The (20-21) surface of Cs6K7 (P63/mmc) was studied in r2SCAN+rVV10, where its E$_{surf}$ equals 0.12 J/m².
The (10-14) surface of Dy2SeS (R-3m) was studied in DFT (r2SCAN), where its E$_{surf}$ equals 0.67 J/m².
Within DFT (r2SCAN), Hf$_2$O(111) surface (Pnnm) is found to have an E$_{surf}$ of 1.89 J/m².
The (011) surface of Y16WMo15O48 (P-1) was studied in r2SCAN+U (remark: may be polar), where its E$_{surf}$ equals 1.84 J/m².
MoNbB(101) surface (Cmcm) was studied in DFT (r2SCAN), where its E$_{surf}$ equals 3.07 J/m².
Within r2SCAN+rVV10, the (103) surface of TlAgTe2 (P4/nmm) is found to have an E$_{surf}$ of 0.39 J/m².
InCe$_2$O$_2$(102) surface (I4/mmm) was studied in DFT (r2SCAN) (remark: perhaps lowered by a distortion), where its E$_{surf}$ equals 0.73 J/m².
Within DFT (r2SCAN), Ti$_3$MgN(111) surface (Pm-3m) is found to have an E$_{surf}$ of 2.16 J/m².
Pt$_2$Ge$_3$(001) surface (Pnma) was studied in DFT (r2SCAN), where its E$_{surf}$ equals 1.10 J/m².
The (011) surface of Ga27As25N2 (P1) was studied in DFT (r2SCAN) (remark: may be polar), where its E$_{surf}$ equals 0.89 J/m².
In$_8$CuY$_2$(001) surface (P4/mmm) was studied in DFT (r2SCAN), where its E$_{surf}$ equals 0.75 J/m².
PbCa$_{17}$Sr$_9$O$_{27}$(01-12) surface (R3m) was studied in DFT (r2SCAN), where its E$_{surf}$ equals 0.63 J/m².
Within r2SCAN+rVV10, In$_2$SbSe(110) surface (P4/mmm) is found to have an E$_{surf}$ of 0.42 J/m².
Within r2SCAN+rVV10, La$_4$Sb$_3$O$_4$(102) surface (Amm2) is found to have an E$_{surf}$ of 0.87 J/m².
Within r2SCAN+rVV10, AlInAg$_2$Se$_4$(211) surface (I-4) is found to have an E$_{surf}$ of 0.60 J/m².
Zn$_5$Ag$_5$Ba$_2$(012) surface (Amm2) was studied in r2SCAN+rVV10 (remark: perhaps lowered by a distortion), where its E$_{surf}$ equals 0.98 J/m².
Within r2SCAN+rVV10, Mo$_7$SF$_{48}$(100) surface (Im-3m) is found to have an E$_{surf}$ of 0.04 J/m².
Within DFT (r2SCAN), Ni$_3$Ta$_2$(105) surface (I4/mmm) is found to have an E$_{surf}$ of 2.59 J/m².
Within r2SCAN+rVV10, the (001) surface of L10 PtZn (P4/mmm) is found to have an E$_{surf}$ of 2.12 J/m².
Within r2SCAN+rVV10, TeSe$_5$(20-1) surface (C2) is found to have an E$_{surf}$ of 0.24 J/m².
Hf$_8$Cr$_8$Ag$_7$LiS$_{32}$(110) surface (Fmm2) was studied in DFT (r2SCAN), where its E$_{surf}$ equals 0.64 J/m².
ZnKP(0001) surface (P6$_3$/mmc) was studied in DFT (r2SCAN) (remark: may be polar), where its E$_{surf}$ equals 0.93 J/m².
Y$_2$TeSe$_2$(013) surface (Pnma) was studied in r2SCAN+rVV10, where its E$_{surf}$ equals 0.67 J/m².
CuNi$_5$Si$_3$(11-22) surface (P6$_3$/mcm) (NM calculation) was studied in DFT (r2SCAN), where its E$_{surf}$ equals 1.77 J/m².